Computed values

At the HSE06 level, SnBa4GeSeS7 (P1) shows a shear modulus (Hill average) of 13.07 GPa, a Young's modulus (Hill average) of 33.21 GPa, a highest zone-centre vibration of the computed cell of 392.9 cm⁻¹, an energy of mixing from Ba4Sn2SeS7 and Ba4Ge2SeS7 in the P1 structure of 7.279 meV/atom, a Poisson's ratio (Hill average) of 0.270 and a longitudinal speed of sound in a polycrystal of 3.165 km/s. According to PET-MAD-S 1.6+D3(BJ) (machine-learned potential), Bi4S3SeTe2 (R3m) has a shear modulus (Hill average) of 19.39 GPa, a Young's modulus (Hill average) of 49.18 GPa, an elastic constant C11 of 77.04 GPa, an elastic constant C12 of 23.92 GPa, an elastic constant C13 of 22.42 GPa and an elastic constant C33 of 41.25 GPa.